Computed values

[PBEsol] (11-20) trigonal SrRh2O6 surface (space group P-31m), 7.8 Å slab (remark: doubtful): VBM depth below vacuum = 5.71 eV
[MS0] (11-20) rhombohedral NaHgF3 surface (space group R3c), 11.7 Å slab: VBM depth below vacuum = 7.22 eV
[HSE06] (010) monoclinic Cs2Li3I5 surface (space group C2/m), 4.7 Å slab: VBM depth below vacuum = 6.83 eV
[N12-SX] YAlCO (space group P63mc), (11-20) surface, 8.6 Å film: VBM depth below vacuum = 3.56 eV